Computed values

Calculations on the etch step (*Si)2(*SiF)GeF + F2(g) → (*Si)(*SiF)GeF2 + *SiF (F2 breaking the Ge-Si back bond; Ge in place of the reacting Si atom) on (2×1) Si(100) with F on every dimer atom, one each (1.18 nm² supercell) with r2SCAN+rVV10 yield a reaction ZPE change, ΔZPE_rxn (product minus separated reactants) of 0.06 eV.
With r2SCAN+rVV10, we obtain for the reaction H* + Cl* → HCl(g) (recombinative desorption) at neighbouring atoms of two dimers in one row (Si-H and Ge-Cl) on otherwise hydrogen-terminated Si(001) 2x1 surface (2.36 nm² supercell) a zero-point energy correction to the reaction energy to the separated products of -0.07 eV.